First-principles data

[HSE] TiTa2Mo6 (#162), (10-10) slab, 13.3 Å film: work function = 4.62 eV
[GAM] Pt3NiAl4 (#123), Ag-for-Pt substitution (AgPt) (14-fold site), 1 in 12 (remark: doubtful: it includes the strain energy of another functional's geometry): substitutional energy = 1.67 eV